First-principles data

formula, symmetry, case, theory, G0W0 quasiparticle weight at the Fermi level (PBEsol starting point), reduction in band dispersion at E_F by G₀W₀ corrections to PBEsol [%], G0W0 occupied bandwidth (PBEsol starting point) [eV]
Ba2TaO4, I4/mmm, start: PBEsol, G₀W₀@PBEsol, 0.625, 2, 1.31